| Crystal | Case | Method | Smallest bonded Cu–Cu distance [Å] | Longest Cu-Cu bond distance [Å] | Cu–N bond length to the adsorbate [Å] |
|---|---|---|---|---|---|
| clean Cu(111) | surface Cu atom (bonded to 9 Cu, and to N of the adsorbate; 0.3 Å above the adsorbate-free surface's top heavy atom; one of 3 alike) beside intact adsorbed Mo(NtBu)2(NMe2)2, surface concentration Γ = 0.67 nm⁻² | r2SCAN+rVV10 | 2.52 | 2.68 | 2.10 |